SevenNet-l3i5 (machine-learned potential) run on RuTiCN (space group P3m1) finished: E_f = -0.39 eV per atom
PET-OMAD-S (machine-learned potential) run on Cd₃S₂Te (space group I-4m2) finished: E_f = -0.52 eV per atom
DFT-PBE run on InB₂N₂P (space group Imm2) (remark: doubtful: it includes the strain energy of another functional's geometry) finished: E_f = -0.57 eV per atom
DFT (LDA) run on VSnS₄ (space group P2/m) (remark: doubtful: it includes the strain energy of another functional's geometry) finished: E_f = -0.66 eV per atom
DFT-PBE run on YScInN₃ (space group P3m1) finished: E_f = -1.06 eV per atom
DFT-PBEsol run on Ga₄AlBN₆ (space group P3m1) finished: E_f = -0.66 eV per atom
DFT (r2SCAN) run on HfWSiGe (space group Pmmm) finished: E_f = -0.03 eV per atom
DFT (r2SCAN) run on ScMn₆Ge₆ (space group P6/mmm) (remark: doubtful: it includes the strain energy of another functional's geometry) finished: E_f = -0.30 eV per atom
revTPSS run on NbMoN₂ (space group P-3m1) (remark: doubtful: it includes the strain energy of another functional's geometry) finished: E_f = -0.78 eV per atom
DFT-PBE run on Sr₃HfSnO₇ (space group I4mm) finished: E_f = -2.75 eV per atom
DFT (LDA) run on La₂AlGaSe₆ (space group P4/mmm) (remark: doubtful: it includes the strain energy of another functional's geometry) finished: E_f = -1.02 eV per atom
r2SCAN+rVV10 run on CdGeCO (space group P3m1) finished: E_f = 0.41 eV per atom
DFT (r2SCAN) run on LiZnC₁₂ (space group P6/mmm) finished: E_f = -0.02 eV per atom
PET-OMat-S (machine-learned potential) run on Ge₈S₃Se₅ (space group C2/m) finished: E_f = -0.20 eV per atom
DFT-PBEsol run on Suzuki-type Li₆CoCl₈ finished: E_f = -1.62 eV per atom
DFT (r2SCAN) run on Hf₂ZrTiO₈ (space group P-4m2) (remark: doubtful: it includes the strain energy of another functional's geometry) finished: E_f = -3.65 eV per atom